DFT results

Compound, Space group, Case, Method, Remark, Result
a-InZnO (In:Zn = 2:1), -, "O atom (bonded to 3 In; 2.65 Å from the defect) at an O vacancy holding two H (charge +2; as one H on metal and a hydroxyl; the missing O was bonded to 3 In and 1 Zn; nearest metals In at 2.1 Å, In at 2.1 Å, In at 2.6 Å, Zn at 2.9 Å and In at 3.2 Å)", r2SCAN, "not checked against measurements; a learned potential made the glass; without the cell's charged background, about 0.2 eV higher per unit of positive charge; with the core hole its sign may differ", initial-state chemical shift of the O 1s binding energy from its mean in the defect-free film 0.24 eV; initial-state O 1s core-level binding energy shift relative to the same atom in the defect-free structure 0.16 eV
HfO2, Pca21, "F on O's site next to Y on Hf's site, charge +1, spin 1/2, on the O site with 3 Hf at a mean 2.10 Å, about C1 symmetry, nucleus: Hf with 7 O at 2.09 to 2.23 Å, 2.12 Å from the atom with the most spin", r2SCAN on HSE06 geometries, the electron may be partly the host's own; the isotropic part lacks core polarization, ¹⁷⁷Hf Fermi contact hyperfine interaction -17.9 MHz; ¹⁷⁷Hf dipolar HFC A_dip (A∥ = A_iso + 2A_dip) -0.57 MHz
adsorbate-free β-Si3N4(0001), -, "C atom (in C2F2; bonded to C and F, and to Si of the surface) of reacted hexafluorobutadiene (split into C2F3 (on N and Si), C2F2 (on N and Si) and F (on Si)), surface coverage 0.67 nm⁻²", r2SCAN ΔSCF on r2SCAN+rVV10 geometries, "not checked against measurements; the surface is metastable, as it has a lower form; other products may be lower", "ΔEB(C 1s) relative to C(2 C, F) in gaseous C4F6 -2.83 eV; initial-state part of the C 1s shift (relative to C bonded to 2 C and F in gaseous C4F6) -0.96 eV; final-state (screening) part of the C 1s shift (relative to C bonded to 2 C and F in gaseous C4F6) -1.87 eV"
ordered Hf0.5Zr0.5O2, Pc, "V_O-Ga_Hf associate, polar orthorhombic phase, Hf and Zr in alternate (001) planes, charge +2, spin 1/2, on the O site with 2 Hf and 1 Zr at a mean 2.11 Å, about C1 symmetry, nucleus: O with 1 Ga at 2.01 Å, 1 Zr at 2.32 Å and 1 Hf at 2.41 Å, with the most spin", HSE06, -, ¹⁷O A-tensor eigenvalue of smallest magnitude 74.5 MHz; oxygen-17 hyperfine interaction tensor eigenvalue with the middle absolute value 76.0 MHz; ¹⁷O HFC principal value Aii (greatest in magnitude) -311 MHz; core-polarization contribution to the ¹⁷O isotropic hyperfine coupling constant 111 MHz
gas-phase proton-transfer reaction Nb(OH)2Cl3 + H2O → Nb(OH)3Cl2 + HCl, -, -, ωB97X-D3(BJ), -, "first reactant's reacting Nb–Cl bond length 2.27 Å; Mayer bond order of the reacting Nb-Cl bond in the first reactant 1.07; Hirshfeld charge of Nb in the first reactant 0.85 e; length of the reacting H–O bond in the second reactant 0.96 Å; H-O Mayer BO (reacting bond, reactant 2) 1.00"
AlH(CH3)2* dissociation to Al(CH3)2* + H* on the (100) face of Al-terminated RuAl carrying 1.9 PF3 per nm², -, surface cell area 1.07 nm², harmonic transition-state theory on rev-vdW-DF2, this method missed its lab check on clean surfaces' barriers, "log10 of the reverse rate constant in s⁻¹ at 300 °C, per site at unit coverages 9.1; log10 of the reactive sticking probability at 300 °C, assuming no blocking by the layer 0.0"
BAs (F-43m) at a substitutional Si doping level of 5.7×10²⁰ cm⁻³ (B-site dopant fraction x = 1.56%), -, "neutral dopants on a regular lattice, r2SCAN cell of the dopant-free crystal, SOC off", HSE06 on r2SCAN geometries, not checked against measurements, Fermi level position above the conduction band edge of the undoped host in the rigid-band approximation (RBA) at the same electron count 0.205 eV; N(EF) of the undoped host with rigid bands filled to the same electron concentration 4.5e+21 per eV per cm³
AlH3/Pt(111), -, -, rev-vdW-DF2, this method missed its lab check on binding energies, harmonic Gibbs free energy of adsorption at 10 Pa and 200 °C -2.34 eV; harmonic Gibbs free energy of adsorption at 10 Pa and 300 °C -2.10 eV; harmonic Gibbs free energy of adsorption at 10 Pa and 400 °C -1.86 eV
MgZnO2 (Pmc21) with Sb on 6.25% of the Zn sites (1.3×10²¹ cm⁻³), -, "ordered alloy, periodic array of neutral dopants, at the undoped r2SCAN lattice, site symmetry m", r2SCAN, "not checked against measurements; another form is close in energy, and other methods may prefer it", "change in Fermi level penetration into the conduction band caused by the spin–orbit interaction (undoped host, rigid-band model, matched electron concentration) 0.000 eV"
InP (indium phosphide), F-43m, "Cu on In's site at the P core of the Lomer edge dislocation, Burgers vector 1/2⟨110⟩, line along ⟨110⟩, glide plane (001), core structure: 5/7 ring, one defect per 16.7 Å of line", HSE06 on r2SCAN geometries, "the same calculation in r2SCAN missed its lab check in Si; includes the potential of a charged line, which depends on the cell; the crystal between the cell's cores is strongly sheared", binding energy to the dislocation (positive = attractive) at a Fermi level 0.44 eV above the VBM 1.10 eV; binding energy to the dislocation (positive = attractive) at a Fermi level 0.91 eV above the VBM 0.85 eV
InGaZnO4 (IGZO), P2/m, "V_Zn-N_O associate, ordered cations, on the O site with 3 In + 1 Zn neighbours (mean 2.12 Å), after electron capture on the O site with 2 Ga + 2 Zn neighbours (mean 1.99 Å), spin 0 μB at +3 and 1 μB at +2", HISS, "it has rearranged away from the named sites; the same atoms are lower as another defect; an unsure charge correction; from an extrapolated curve; such barriers missed their lab check, and real ones can be far lower", "ΔEb for electron capture, q = +3 (classical, from potential energy curves along the configuration coordinate) 0.00 eV"
clean C54-TiSi2(001) slab, -, "O atom (bonded to C and Ti; one of 2 alike) of intact adsorbed Ti(OiPr)4, surface coverage 0.64 nm⁻²", RPBE ΔSCF on r2SCAN+rVV10 geometries, "not checked against measurements; the thin slab distorts; the surface is metastable, as it has a lower form", "core-level O 1s binding-energy shift (relative to O bonded to C and Ti in gaseous Ti(OiPr)4, after adding the adsorbate-free surface's work function) -1.75 eV"